compound; symmetry; case; theory; remark; result
Li3BS3; Pnma, no. 62; S vacancy, 4c site (0.3, 0.25, 0.16), most favorable growth conditions for this defect; r2SCAN with HSE06 band edges; -; "E_f(q = +2, EF = E_VBM) -0.47 eV; E_f(q = +1, EF = E_VBM) 1.25 eV; E_f(q = 0, EF = E_VBM) 3.12 eV; E_f(q = -1, EF = E_VBM) 7.27 eV"
ordered Hg0.25Cd0.75Te; P-43m, no. 215; Cd vacancy, in the growth limit that most favours this defect; r2SCAN+rVV10 with HSE06 band edges; further charges may be stable; "E_f(q = +4, EF = E_VBM) 2.31 eV; E_f(q = +3, EF = E_VBM) 1.88 eV; E_f(q = +2, EF = E_VBM) 1.63 eV; E_f(q = 0, EF = E_VBM) 1.54 eV; E_f(q = -2, EF = E_VBM) 2.25 eV"
defect chalcopyrite CdAl2Te4; -; F replacing Te, in the growth limit that most favours this defect; r2SCAN+rVV10 with HSE06 band edges; -; "E_f(q = +1, EF = E_VBM) 0.66 eV; E_f(q = 0, EF = E_VBM) 2.41 eV; E_f(q = -1, EF = E_VBM) 3.53 eV"
ZnGa2S4; P-42m; N on S's site, in the growth that favours it most; r2SCAN with HSE06 band edges; -; "E_f(q = +2, EF = E_VBM) 2.33 eV; E_f(q = 0, EF = E_VBM) 2.56 eV; E_f(q = -1, EF = E_VBM) 3.90 eV"
Rb2SrThS4; P2/m, no. 10; interstitial H, in the growth limit that most favours this defect; r2SCAN+rVV10 with HSE06 band edges; -; "E_f(q = +1, EF = E_VBM) -0.42 eV; E_f(q = -1, EF = E_VBM) 3.78 eV"
LaAg3P2S8; C2/c, no. 15; Cl replacing S, Wyckoff position 8f (0.14, 0.25, 0.31), at the chemical potential limit most favorable to the defect; r2SCAN with HSE06 band edges; further charges may be stable; "E_f(q = +1, EF = E_VBM) 0.06 eV; E_f(q = 0, EF = E_VBM) 1.56 eV; E_f(q = -1, EF = E_VBM) 3.05 eV"
ordered ZnGe0.5Si0.5N2; I-4, no. 82; Al replacing Zn, lattice site 2a (0 0 0), host decomposition products as atomic reservoirs; r2SCAN with HSE06 band edges; -; "E_f(q = +1, EF = E_VBM) -1.95 eV; E_f(q = 0, EF = E_VBM) 2.01 eV"
ZnTe; P6_3mc, no. 186; F replacing Te, Wyckoff position 2b at (1/3, 2/3, 0.84), growth conditions that minimize the defect formation energy; r2SCAN+rVV10 with HSE06 band edges; -; "E_f(q = +1, EF = E_VBM) 0.80 eV; E_f(q = -1, EF = E_VBM) 3.23 eV"
BeGeN2; Pna2_1, no. 33; Sb replacing Ge, in equilibrium with the host's decomposition products; r2SCAN with HSE06 band edges; further charges may be stable; "E_f(q = +1, EF = E_VBM) 0.55 eV; E_f(q = 0, EF = E_VBM) 4.29 eV; E_f(q = -1, EF = E_VBM) 7.99 eV"
LiC2O2; C2/m, no. 12; Cl replacing O, 4h position, fractional coordinates 0, 0.26, 0.5, optimal growth conditions for forming this defect; r2SCAN with HSE06 band edges; further charges may be stable; "E_f(q = +1, EF = E_VBM) 0.67 eV; E_f(q = 0, EF = E_VBM) 1.73 eV; E_f(q = -1, EF = E_VBM) 5.45 eV"
ceria (CeO2); -; Ce vacancy, in the growth limit that most favours this defect; r2SCAN with HSE06 band edges; -; "E_f(q = -3, EF = E_VBM) 12.10 eV; E_f(q = -4, EF = E_VBM) 13.18 eV"
24R-SiC; -; Si vacancy, at (0, 0, 0.71) on Wyckoff site 3a, growth optimized to form this defect; r2SCAN with HSE06 band edges; -; "E_f(q = +2, EF = E_VBM) 3.43 eV; E_f(q = +1, EF = E_VBM) 4.82 eV; E_f(q = 0, EF = E_VBM) 6.90 eV; E_f(q = -1, EF = E_VBM) 8.45 eV; E_f(q = -2, EF = E_VBM) 10.97 eV; E_f(q = -3, EF = E_VBM) 13.87 eV"